Computed values

formula & symmetry & case & functional & remark & S-S bond distance at the defect site [Å] \\
\hline
zinc-blende ZnS & F-43m & S on Zn's site, charge -1, C1 symmetry & RPBE at r²SCAN's lattice & may depend on the cell's size and k-points & 2.119 \\